Calculated properties

## Pb5 S3 Se1 Te1 [R3m]
DFT-PBEsol results
E_form: -0.5 eV per atom

## Cr1 Hf1 N3 Zr1 [I4mm]
DFT-PBE results
E_form: -1.3 eV per atom

## Mo1 Se1 Te1 [P63mc]
PBE+D3(BJ) results
E_form: -0.5 eV per atom

## Cd1 Se1 Te1 Zn1 [P3m1], (11-20) slab, 8.7 Å slab
DFT-PBE results
surface energy γ: 0.1 J m⁻²

## Co5 Fe2 [C2/m], (100) slab, 12.2 Å slab
DFT-PBEsol results
surface energy γ: 2.7 J m⁻²

## WSeTe [R3m], sheet, 4 layers
PBE+rVV10L results
remark: doubtful: the smearing may have much effect on the result
valence band maximum below the vacuum level: 3.3 eV

## HfO2 [P42/nmc], (100) surface, 14.1 Å film
DFT-PBE results
remark: doubtful: it includes the strain energy of another functional's geometry
surface energy γ: 1.1 J m⁻²

## Co2 Fe1 [P-3m1], (0001) slab, 12.3 Å slab
DFT (LDA) results
remark: doubtful: it includes the strain energy of another functional's geometry
surface energy γ: 2.7 J m⁻²

## Heusler LiAg2Sn [Fm-3m], In substituting for Sn, 1 in 8
DFT-PBEsol results
electronic DOS in a window of about ±0.4 eV centered on the Fermi energy: 0.238 states/eV per atom

## Ga9 In3 S9 Se1 Te2 [P31m]
MACE-MPA-0+D3(BJ) (machine-learned potential) results
bulk modulus B: 32 GPa

## Cd1 Mg1 O4 Zn2 [Pm], neutral oxygen vacancy (site 4 of 4), calculated in a cell of 32 atoms
HSE06@PBE results
calculated largest spacing between adjacent energy levels near the Fermi level: 2.584 eV
calculated energy separation between the highest filled and lowest empty states: 2.584 eV

## Co2 Ge1 Si1 [P21], (100) slab, 13.4 Å slab
DFT (LDA) results
remark: doubtful: it includes the strain energy of another functional's geometry
surface energy γ: 1.9 J m⁻²

## NaBiS2, (11-20) film, about 8 Å thick ({110} on the underlying cubic axes), with Ti for the outermost Bi
LAK results
workfunction: 3.5 eV

## Mn4Sb3As [P-6m2]
DFT-PBE results
E_form: -0.1 eV per atom

## Co4 Si1 Sn3 V4 [P-43m]
PET-OMat-S (machine-learned potential) results
mean atomic volume: 15 Å3/atom

## α-CsHF2, substitutional potassium impurity at the cesium site, 1/8 substitution
HSE06@PBE results
calculated largest spacing between adjacent energy levels near the Fermi level: 8.646 eV
calculated energy separation between the highest filled and lowest empty states: 8.646 eV